Simulation summary

Sr₂BN₂Cl [#62] | hybrid DFT (HSE06) | calculated bandgap: 3.9 eV
Cs2Li2SiO4 [P-1] | hybrid DFT (HSE06) | calculated bandgap: 5.5 eV
Ba₃La₄O₉ [#146] | DFT (r2SCAN) | calculated bandgap: 3.3 eV
LiCrGeO4 [Imma] | hybrid DFT (HSE06) | calculated bandgap: 4.5 eV
Y2Mn2O7 [Fd-3m] | hybrid DFT (HSE06) | calculated bandgap: 2.8 eV
SbSOF₉ [#62] | hybrid DFT (HSE06) | calculated bandgap: 7.2 eV
Ca₅TeS₄ [#139] | hybrid DFT (HSE06) | calculated bandgap: 2.6 eV
ilmenite-type MnGeO3 [R-3] | hybrid DFT (HSE06) | calculated bandgap: 3.6 eV
spinel CdCr₂Se₄ [#227] | DFT (r2SCAN) | calculated bandgap: 0.9 eV [observed: band gap 1.3 eV (spinel, 298 K, approximate)]
NaSb [#14] | DFT (r2SCAN) | calculated bandgap: 0.7 eV [observed: band gap 0.8 eV (monoclinic, approximate)]
MnPt₂Se₆ [#12] | hybrid DFT (HSE06) | calculated bandgap: 0.7 eV
SrZrN2 [I41/amd] | DFT (r2SCAN) | calculated bandgap: 0.2 eV
YPO₄·2H₂O [#15] | HSE06+D3 | calculated bandgap: 7.9 eV
ZnSnF6 [R-3] | hybrid DFT (HSE06) | calculated bandgap: 6.4 eV
CuFeO₃ [#148] | hybrid DFT (HSE06) | calculated bandgap: 1.5 eV
pyrochlore Sc₂Ge₂O₇ | DD-RSH-CAM with spin-orbit coupling | calculated bandgap: 7.1 eV